Task: estimate the result of a mean-field microkinetic model on optB88-vdW//rev-vdW-DF2 (worse than guessing on published processes) for thermal ALD of Mo on Mo(110) from MoO2F2, then H2 (doses: 10 Pa for 2 s then 100 Pa for 10 s, with 5 s purges) (remark: this model missed its lab check; saturation is unsure, as dense layers rebuild the surface; no growth of Mo, with solid MoO2 favoured; that may be false, as this functional puts deposition too far uphill).
Answer: net Mo deposition per ALD cycle at 200 °C 0.00 atoms/nm²

Q: What does a mean-field microkinetic model on rev-vdW-DF2 (worse than guessing on published processes) give for thermal ALD MoSi$_2$ (substrate: hexagonal MoSi$_2$(10-11), termination: Si, pulse order: MoBr$_4$, SiH$_3$CH$_3$) (doses: 10 Pa for 2 s then 100 Pa for 10 s, with 5 s purges) (remark: this model missed its lab check; growth from the precursor alone may be false; some by-products' volatility is assumed; saturation is unsure, as dense layers rebuild the surface; no growth of MoSi2, with solid C favoured; that may be false, as this functional puts deposition too far uphill)?
A: The net Mo deposition per ALD cycle at 100 °C is 0.062 atoms/nm² and the net Si deposition per ALD cycle at 100 °C is 0.00 atoms/nm².

Task: estimate the result of a mean-field microkinetic model on r2SCAN+rVV10//rev-vdW-DF2 (worse than guessing on published processes) for thermal ALD of Mo2N on Mo/N-terminated β-Mo2N(001) from MoO2Br2, then NH3, then H2 (doses: 10 Pa for 2 s then 100 Pa for 10 s then 100 Pa for 10 s, with 5 s purges) (remark: this model missed its lab check; the model lacks some of a nitride's states, so a lack of growth may be false; saturation is unsure, as dense layers rebuild the surface; self-limited growth, off the film's composition).
Answer: net Mo deposition per ALD cycle at 400 °C 2.1 atoms/nm² and net N deposition per ALD cycle at 400 °C 1.6 atoms/nm²

Task: estimate the result of a mean-field microkinetic model on rev-vdW-DF2 (worse than guessing on published processes) for thermal atomic layer deposition of Mo$_5$Si$_3$ from MoF$_5$ followed by SiH$_2$Cl$_2$ on the Si-terminated Mo$_5$Si$_3$(110) surface (doses: 10 Pa for 2 s then 100 Pa for 10 s, with 5 s purges) (remark: this model missed its lab check; growth from the precursor alone may be false; some by-products' volatility is assumed; whether it grows is reversed if a metal atom can join or leave the film with one halogen; saturation is unsure, as dense layers rebuild the surface; self-limited growth, off the film's composition; the amount may depend on the film's assumed reach).
Answer: net Mo deposition per ALD cycle at 300 °C 0.35 atoms/nm², net Si deposition per ALD cycle at 300 °C 0.71 atoms/nm², net Mo deposition per ALD cycle at 400 °C 4.0 atoms/nm² and net Si deposition per ALD cycle at 400 °C 7.9 atoms/nm²